Calculated properties

| crystal | symmetry | system | functional | result |
|---|---|---|---|---|
| TiIr2In | P4/mmm | - | DFT (PBEsol) | lowest zone-center optical phonon frequency (negative if imaginary) 66.70 1/cm |
| VSi | P213, #198 | - | MACE-MPA-0 (machine-learned potential) | lowest zone-center optical phonon frequency (negative if imaginary) 137.9 1/cm |
| YLu2F3Br6 | C2/m | -0.5% uniaxial strain along [001] | CAM-B3LYP+SOC | calculated minimum direct band gap 8.089 eV |
| GaAlNP | P3m1, #156 | external pressure of 4.5 GPa | DFT (LDA) | atomic volume 14.6 A^3/atom |
| Ag3TiAl4 | P4/mmm | - | DFT (PBEsol) | atomic volume 16.0 A^3/atom |
| Cu2CdGeSSe3 | Cm, #8 | external pressure of 4 GPa | DFT (r2SCAN) | maximum distance from S to its first-shell neighbors 2.524 Å; relative volume change -5.149 % |
| MgVO3 | Cmcm | +0.8% biaxial strain in the (100) plane | mTASK | largest local spin magnetic moment μ_spin 1.146 Bohr magnetons |
| NiAlGe | F-43m, #216 | - | LAK | density of states within about 0.2 eV of the Fermi energy 0.336 states/eV per atom; mean Fermi velocity ⟨v_F⟩ 9.111 10⁵ m/s |